Computed values

Compound; Symmetry; Case; Functional; Remark; Result
aqueous conversion of [Cu(C6H15NO3)(H2O)]²⁺ (trigonal bipyramidal, doublet, ligand bound by 3 alcohol OH and 1 amine N, protonated at coordinated alcohol O ×3) to [Cu(C6H15NO3)(H2O)2]²⁺ (octahedral, doublet, ligand bound by 3 alcohol OH and 1 amine N, protonated at coordinated alcohol O ×3); -; "balanced by liquid water; ligand, in any protonation state: triethanolamine"; ωB97M-V/SMD//B3LYP-D4 with no outer waters; "not checked against measurements; a structure keeps a stray imaginary mode"; standard Gibbs energy change at 25 °C -0.3 kJ/mol
diffusion of the Ru vacancy along the coincidence interface of RuAl(110) with O-terminated α-quartz SiO2(0001); -; matched at 10:6 surface cells, rotated by 0°, SiO2 strained by 1.1% and -1%; RPBE; "the same calculation in r2SCAN missed its lab check; an idealized interface; not relaxed in its magnetic state; the interface was relaxed in a higher electronic state"; segregation energy from the same defect in bulk RuAl (negative if bound) -2.65 eV
cubic AlN; F-43m, no. 216; beryllium replacing aluminum at the intrinsic stacking fault on the (111) plane, charge q = -1, vs. the same site in the bulk on the polar fault's lower-energy side; HSE06 on r2SCAN geometries (VASP); "not checked against measurements; uncertain by about 0.02 eV from the potential step across the fault"; "site energy (0.3 Å from the fault's middle towards the cation face, in hexagonal stacking) 0.234 eV; site energy (2.2 Å from the fault's middle towards the anion face, in hexagonal stacking) 0.018 eV; site energy (4.7 Å from the fault's middle towards the anion face, in cubic stacking) 0.000 eV"
CCHCHC* on Al/Ru-terminated RuAl(110); -; -; RPBE//rev-vdW-DF2; the same calculation in rev-vdW-DF2 missed its lab check; formation energy (against CH4(g) and H2(g)) 5.45 eV